Calculated properties

At the DFT-PBEsol level, monoclinic Si2GeO6 [C2] shows a largest normal-mode wavenumber at the simulation cell's Brillouin-zone center of 1098 cm^-1 and a mixing energy relative to SiO2 and GeO2 in the P3121 structure of 10.20 meV atom⁻¹.
According to rev-vdW-DF2, Zn4Se3S [P-43m] has a largest normal-mode wavenumber at the simulation cell's Brillouin-zone center of 288.9 cm^-1 and a mixing energy relative to ZnS and ZnSe in the F-43m structure of 4.867 meV atom⁻¹.
At the SevenNet-l3i5 (machine-learned potential) level, a free-standing 2D crystal of Ge4SeS3 shows a largest normal-mode wavenumber at the simulation cell's Brillouin-zone center of 269.0 cm^-1 and a mixing energy relative to isostructural GeSe and GeS sheets of 2.154 meV atom⁻¹.
According to MACE-MPA-0 (machine-learned potential), cubic PaS2 [Fm-3m] has a largest normal-mode wavenumber at the simulation cell's Brillouin-zone center of 285.3 cm^-1.
According to DFT (LDA), orthorhombic Mg2Y4Ni2CuAg [Amm2] (remark: doubtful) has a largest normal-mode wavenumber at the simulation cell's Brillouin-zone center of 256.3 cm^-1.
According to PET-OMat-S (machine-learned potential), orthorhombic Rb2SnBr3Cl3 [Fmm2] has a largest normal-mode wavenumber at the simulation cell's Brillouin-zone center of 276.7 cm^-1.
According to DFT-PBE, cubic lithium hydride [Fm-3m] has a largest normal-mode wavenumber at the simulation cell's Brillouin-zone center of 1036 cm^-1.
At the SevenNet-0 (machine-learned potential) level, cubic Hg4SeS3 [P-43m] shows a largest normal-mode wavenumber at the simulation cell's Brillouin-zone center of 239.6 cm^-1 and a mixing energy relative to HgS and HgSe in the F-43m structure of 3.300 meV atom⁻¹.
At the PET-OMat-S+D3(BJ) (machine-learned potential) level, tetragonal Cd2TeSe [P-4m2] shows a largest normal-mode wavenumber at the simulation cell's Brillouin-zone center of 173.3 cm^-1 and a mixing energy relative to CdTe and CdSe in the F-43m structure of 11.27 meV atom⁻¹.
According to PET-MAD-S 1.6 (machine-learned potential), orthorhombic Cs2Pb2Cl5F [Amm2] has a largest normal-mode wavenumber at the simulation cell's Brillouin-zone center of 317.4 cm^-1 and a mixing energy relative to CsPbF3 and CsPbCl3 in the Amm2 structure of -1.689 meV atom⁻¹.
At the DFT-PBEsol level, tetragonal In2SbAs [P-4m2] shows a largest normal-mode wavenumber at the simulation cell's Brillouin-zone center of 198.1 cm^-1 and a mixing energy relative to InAs and InSb in the F-43m structure of 20.79 meV atom⁻¹.
At the MACE-MPA-0 (machine-learned potential) level, a sheet of Hf4PtS8TeSe shows a largest normal-mode wavenumber at the simulation cell's Brillouin-zone center of 323.3 cm^-1.
According to DFT (r2SCAN), triclinic Li2CuMo2O8 [P-1] has a largest normal-mode wavenumber at the simulation cell's Brillouin-zone center of 877.0 cm^-1 and a maximum atom-resolved spin moment of 0.670 μ_B.
At the DFT (r2SCAN) level, cubic Sc3InN4 [Pm-3m] shows a largest normal-mode wavenumber at the simulation cell's Brillouin-zone center of 545.6 cm^-1 and a mixing energy relative to ScN and InN in the Fm-3m structure of 47.09 meV atom⁻¹.
According to DFT-PBEsol, Hg4Te3Se [P-43m] has a largest normal-mode wavenumber at the simulation cell's Brillouin-zone center of 151.1 cm^-1 and a mixing energy relative to HgTe and HgSe in the F-43m structure of 7.956 meV atom⁻¹.
According to DFT (r2SCAN), orthorhombic Mg2Zn2S3Te [Amm2] has a largest normal-mode wavenumber at the simulation cell's Brillouin-zone center of 387.1 cm^-1 and a mixing energy relative to Zn4S3Te and Mg4S3Te in the Amm2 structure of 13.41 meV atom⁻¹.
At the DFT-PBE level, tetragonal HfSnC2 [P-4m2] shows a largest normal-mode wavenumber at the simulation cell's Brillouin-zone center of 703.5 cm^-1 and a mixing energy relative to HfC and SnC in the F-43m structure of 82.53 meV atom⁻¹.
According to DFT (r2SCAN), Li2AlInTe4 [I-4] has a largest normal-mode wavenumber at the simulation cell's Brillouin-zone center of 325.9 cm^-1 and a mixing energy relative to LiInTe2 and LiAlTe2 in the I-42d structure of -0.768 meV atom⁻¹.
At the DFT (r2SCAN) level, hexagonal Ba6N2BiSb [P-6m2] shows a largest normal-mode wavenumber at the simulation cell's Brillouin-zone center of 444.5 cm^-1 and a mixing energy relative to Ba3NSb and Ba3NBi in the P63/mmc structure of 0.786 meV atom⁻¹.
According to DFT (r2SCAN), monoclinic Bi4O4IBr3 [Pm] has a largest normal-mode wavenumber at the simulation cell's Brillouin-zone center of 502.9 cm^-1 and a mixing energy relative to BiOBr and BiOI in the Pnma structure of 6.921 meV atom⁻¹.
According to PET-OMAD-S (machine-learned potential), cubic SnSi7 [P-43m] has a largest normal-mode wavenumber at the simulation cell's Brillouin-zone center of 475.8 cm^-1 and a mixing enthalpy (reference states: Si and Sn, both in space group Fd-3m) of 69.53 meV atom⁻¹.
At the DFT (LDA) level, tetragonal MgZnO2 [P-4m2] (remark: doubtful) shows a largest normal-mode wavenumber at the simulation cell's Brillouin-zone center of 558.4 cm^-1.
At the RPBE level, Si5Ge3 [P-43m] shows a largest normal-mode wavenumber at the simulation cell's Brillouin-zone center of 450.8 cm^-1 and a mixing enthalpy (reference states: Ge and Si, both in space group Fd-3m) of 25.88 meV atom⁻¹.
At the DFT-PBE level, cubic AlGa3P4 [P-43m] shows a largest normal-mode wavenumber at the simulation cell's Brillouin-zone center of 417.4 cm^-1 and a mixing energy relative to AlP and GaP in the F-43m structure of 2.360 meV atom⁻¹.
According to DFT-PBE, cubic Zn4Te3S [P-43m] has a largest normal-mode wavenumber at the simulation cell's Brillouin-zone center of 241.1 cm^-1 and a mixing energy relative to ZnTe and ZnS in the F-43m structure of 43.71 meV atom⁻¹.
According to DFT-PBE, a free-standing 2D crystal of MoWTe4 has a largest normal-mode wavenumber at the simulation cell's Brillouin-zone center of 278.0 cm^-1.
According to SevenNet-l3i5 (machine-learned potential), cubic Pb4Te3S [Pm-3m] has a largest normal-mode wavenumber at the simulation cell's Brillouin-zone center of 77.49 cm^-1.
According to DFT-PBEsol, HfGeTi2O8 [P3] has a largest normal-mode wavenumber at the simulation cell's Brillouin-zone center of 1013 cm^-1 and a mixing energy relative to GeTiO4 and HfTiO4 in the P321 structure of -22.15 meV atom⁻¹.
According to PET-MAD-S 1.6 (machine-learned potential), tetragonal Ag3ClF2 [I4/mmm] has a largest normal-mode wavenumber at the simulation cell's Brillouin-zone center of 322.1 cm^-1.
According to MACE-MPA-0 (machine-learned potential), monoclinic La3Y3Nb2O14 [C2] has a largest normal-mode wavenumber at the simulation cell's Brillouin-zone center of 826.1 cm^-1.
According to GFN1-xTB (tight binding), cubic Sn14GeC [F-43m] has a largest normal-mode wavenumber at the simulation cell's Brillouin-zone center of 464.6 cm^-1 and a mixing energy relative to Sn7Ge and Sn7C in the P-43m structure of 1.809 meV atom⁻¹.
According to DFT-PBEsol, tetragonal Nb2CN [P4/mmm] has a largest normal-mode wavenumber at the simulation cell's Brillouin-zone center of 602.3 cm^-1.